Computed values

Sr2Ca2Sb2S in #139 by HSE06 hybrid DFT → energy of formation -1.47 eV per atom
MnCo2Ni5 in #65 by DFT-LDA (remark: doubtful: it includes the strain energy of another functional's geometry) → energy of formation 0.04 eV per atom
WCo4NiSi9 in #160 by r²SCAN+rVV10 (remark: doubtful: it includes the strain energy of another functional's geometry) → energy of formation -0.35 eV per atom
LiNi2As2 in #139 by DFT (PBEsol) → energy of formation -0.38 eV per atom
Pd9NiIn2 in #123 by PET-OMat-S (machine-learned potential) → energy of formation -0.28 eV per atom
La2Ir3RhGe4 in #115 by PET-OMat-S (machine-learned potential) → energy of formation -0.83 eV per atom
CaZrPI in #160 by r2SCAN meta-GGA → energy of formation -1.26 eV per atom
TiZnGa2 in #123 by r2SCAN meta-GGA → energy of formation -0.42 eV per atom
Cu3Pb in Pmmn by DFT (PBEsol) → energy of formation 0.16 eV per atom
Mg2Sc2MnS6 in #12 by MACE-MPA-0 (machine-learned potential) → energy of formation -1.49 eV per atom
Sr2Ti2As2OF2 in I4/mmm by DFT-LDA (remark: doubtful: it includes the strain energy of another functional's geometry) → energy of formation -2.58 eV per atom
Pb3TeSeI2 in #8 by HSE06 hybrid DFT → energy of formation -0.64 eV per atom
Sc10Sb3P5Te2 in Amm2 by DFT (PBEsol) → energy of formation -1.25 eV per atom
TiAgSi2 in #129 by OFR2 → energy of formation -0.22 eV per atom
Cr2S3Se in #156 by r²SCAN+rVV10 (remark: doubtful: it includes the strain energy of another functional's geometry) → energy of formation -0.63 eV per atom
YFeIn in #12 by DFT (PBEsol) → energy of formation -0.24 eV per atom
Ga5AlAs4Sb2 in #156 by DFT (PBEsol) → energy of formation -0.22 eV per atom
Mn2FeGaN in P4/mmm by DFT-LDA (remark: doubtful: it includes the strain energy of another functional's geometry) → energy of formation -0.17 eV per atom
CsReCl6 in #166 by DFT (PBEsol) → energy of formation -1.07 eV per atom
CaRhAs in #131 by r2SCAN meta-GGA → energy of formation -0.41 eV per atom
ScAuLiAl in F-43m by DFT (PBEsol) → energy of formation -0.69 eV per atom
BaCaRh2O8 in C2 by BLYP (remark: doubtful: it includes the strain energy of another functional's geometry) → energy of formation -1.53 eV per atom
VNiAs in #62 by optB88-vdW (remark: doubtful: it includes the strain energy of another functional's geometry) → energy of formation -0.34 eV per atom
PdSiS in Pca21 by HSE06 hybrid DFT → energy of formation -0.59 eV per atom